DFT results

Task: estimate the r2SCAN with HSE06 band edges result for the point defect O_F in parascandolaite (KMgF₃).
Answer: emission width at 300 K (hole capture at charge -1) 0.79 eV

Task: estimate the r2SCAN with HSE06 band edges result for the point defect F_O in SrGeTeO₆ [P312, #149].
Answer: emission width at 300 K (hole capture at charge 0) 0.82 eV

Task: estimate the r2SCAN with HSE06 band edges result for the point defect Li_Zn in gahnite (ZnAl₂O₄) (remark: further charges may be stable).
Answer: emission width at 300 K (electron capture at charge 0) 0.80 eV

Q: What does r2SCAN with HSE06 band edges give for N on O's site in BaZn2(AsO4)2 [P21/c] (site 4e at 0.24 0.08 0.82)?
A: The emission width at 300 K (hole capture at charge -1) is 0.66 eV.